formula; symmetry; system; theory; remark; result
iridium; Fm-3m; B interstitial defect, most stable site, B next to 6 Ir; r2SCAN; -; "net Bader charge of boron 0.38 e; QTAIM atomic basin volume of B 4.6 Å3"
gaseous Al(CF3); -; name: (trifluoromethyl)aluminium; r²SCAN-D4//ωB97X-D3(BJ); this method's mean absolute error is over its lab check's limit; first vertical ionization energy 8.68 eV
the aqueous oxidation of the Si-Si bond of SiH2(SiH3)-SiH3 (a cluster model of silicon) by ClO⁻; -; 3 further explicit waters, etchant at 1 mol/L, multistep oxidation; ωB97M-V/C-PCM//B3LYP-D4; this method missed its lab check; "Gibbs free energy of the reactant complex relative to the separated reactants at 25 °C 37.3 kJ/mol; Gibbs free energy of the first transition state (Si-O bond formation) relative to the separated reactants at 25 °C 51.8 kJ/mol; Gibbs free energy of the intermediate (adduct) relative to the separated reactants at 25 °C 44.2 kJ/mol; Gibbs energy of the second transition state relative to the separated reactants (Si-O forms, Si-Si breaks and O-Cl breaks, 25 °C) 59.1 kJ/mol; ΔG of the product complex vs. separated reactants (25 °C) -451.5 kJ/mol"
bulk CoCl2; R-3m; etch reaction CoCl2(s) + 2 HI(g) → CoI2(g) + 2 HCl(g); r²SCAN+rVV10; -; overall reaction energy, normalised to the number of atoms removed 1.91 eV